Calculated properties

optB88-vdW gives an indium-on-silicon substitution in LaPdZn₂Si (Imm2, orthorhombic) (20% In-doped) a N(E) within ~0.4 eV of E_F of 0.529 states/eV per atom.
DFT (PBEsol) predicts that Mn substituting for Ni in NbNi2 (Fd-3m) (1 in 16) has a N(E) within ~0.4 eV of E_F of 1.388 states/eV per atom, a spin polarization around the Fermi energy of 0.02 %, a total spin magnetic moment of the cell of 0.583 μ_B and a maximum site-projected spin moment of 1.104 μ_B.